Task: estimate the transition-state theory on rev-vdW-DF2//r²SCAN+rVV10 (no better than guessing on published processes) result for the initial uptake of tetrakis(dimethylamido)hafnium after the inhibitor butanethiol (100 Pa; a layer with a one-molecule gap in each cell wherever it stays) on pristine Pt(111) compared to a-HfO$_2$ with a surface OH density of 6.7 per nm² (precursor at 10 Pa) (remark: this method missed its lab check on sticking probabilities; first steps on ideal surfaces, not a film's selectivity; one patch of a glass that a learned potential made; the limits are for a further step that takes 1 s or no time; this approach missed its lab check on selectivity; uptake on HfO2 is rough; uptake on Pt(111) is rough).
Answer: lower bound on log10 of the ratio of uptake rates, Pt(111) to HfO$_2$, at 150 °C -24.8, lower bound on log10 of the ratio of uptake rates, Pt(111) to HfO$_2$, at 250 °C -21.9, upper estimate of log10 of the uptake rate on Pt(111) relative to HfO$_2$ at 150 °C -23.7 and upper estimate of log10 of the uptake rate on Pt(111) relative to HfO$_2$ at 250 °C -19.2